Computed values

## Mg6GeO8 [Fm-3m]
r2SCAN meta-GGA results
elastic tensor component C11: 274 GPa
elastic tensor component C12: 90.1 GPa
elastic tensor component C44: 130 GPa

## PtNiMg2 [Fm-3m]
r2SCAN meta-GGA results
interband contribution to ε2 at 3 eV: 9.2
interband contribution to ε2 at 5 eV: 4.8

## Ir3Si [I4/mcm]
r2SCAN meta-GGA results
⟨V_Bader⟩(Ir): 15.8 Å³
⟨V_Bader⟩(Si): 7.4 Å³

## palladium dioxide (PdO2) [Pnnm]
r2SCAN meta-GGA results
G: 92.9 GPa
Young's modulus: 243 GPa
ν: 0.31
ρ: 7.33 g/cm³
bulk modulus: 207 GPa
universal anisotropy: 1.4
expt.: PdO2 (rutile, P42/mnm): density = 7.44 g/cm³ (powder, pycnometric)

## Nb2TaSe4 [C2/m]
r2SCAN meta-GGA results
Ta spin moment magnitude (with SOC): 0.49 μ_B

## Rh2ZnNa2O6 [C2/m]
r2SCAN meta-GGA results
ΔE_hull: 39 meV/atom
cohesive energy of the solid: 4.16 eV atom⁻¹
ρ: 5.29 g/cm³

## V2Co9Ni [P4/mmm]
r2SCAN meta-GGA results
lightness (L*): 84
redness (a*): 3
CIELAB b*: -1
colour coordinate C* (CIELAB): 3

## Cu6La2Sr2Ba2O13 [Fmm2]
r2SCAN meta-GGA results
density of states effective mass for electrons: 1.4 mₑ
CB effective density of states at 300 K: 4e+19 per cm³
gap to the next-higher conduction band in the same spin channel: 0.11 eV
hole effective mass: 0.96 mₑ
density of states effective mass of holes: 2.7 mₑ
effective valence band density of states (300 K): 1.1e+20 per cm³

## HfSr6O8 [Fm-3m]
r2SCAN meta-GGA results
density of states effective mass for electrons: 0.51 mₑ
CB effective density of states at 300 K: 9.1e+18 per cm³
splitting between the lowest and second-lowest conduction bands: 0.23 eV
hole effective mass: 2.6 mₑ
density of states effective mass of holes: 12 mₑ
effective valence band density of states (300 K): 1e+21 per cm³

## Bi2Zr [C2/m]
r2SCAN+rVV10 results
ΔEf: -0.35 eV atom⁻¹

## Y5GaAl2 [I4/mcm]
r2SCAN meta-GGA results
mean atomic volume: 26.8 Å³ per atom

## La3BiO [Pm-3m]
r2SCAN+rVV10 results
density of electronic states at εF: 1.01 per eV per atom